{"formula": "CF2C(O)CHC(CF)O* → CC(O)CHC(CF2)O* + F* on Al/Cu-terminated η2-CuAl(001) (axes b < c < a)", "xc": "rev-vdW-DF2", "remark": "not checked against measurements", "ΔE_rxn (species adsorbed separately) [eV]": -2.48}
{"formula": "amorphous In-Ga-Zn oxide (In:Ga:Zn = 3:2:1)", "case": "O atom (bonded to 2 In and 2 Zn at 2.05 to 2.22 Å), defect-free, quenched sample 5", "xc": "r2SCAN with semicore states", "remark": "such values missed their lab check; a learned potential made the glass", "oxygen-17 quadrupolar coupling C_Q [MHz]": 2.72}